Simulation summary

slab of Si(110) whose top-layer atoms are each capped with one F, etch step (*Si)SiF3 → *SiF + SiF2(g) (SiF2 leaving; once the site has reacted with 2 F2), A_cell = 1.25 nm² by transition-state theory on RPBE//r2SCAN+rVV10 (remark: r2SCAN+rVV10 missed its lab check on barriers) => base-10 logarithm of the rate constant k (s⁻¹) for crossing the activation barrier at 25 °C -9.1, base-10 logarithm of the rate constant k (s⁻¹) for crossing the activation barrier at 250 °C 0.4, base-10 logarithm of the rate constant k (s⁻¹) for crossing the activation barrier at 600 °C 5.5